{"formula": "KRb2YI6", "sg": "No. 148", "xc": "rMS-RPBEl", "mixing energy relative to Rb3YI6 and K3YI6 in the R-3 structure [meV atom⁻¹]": -1.184}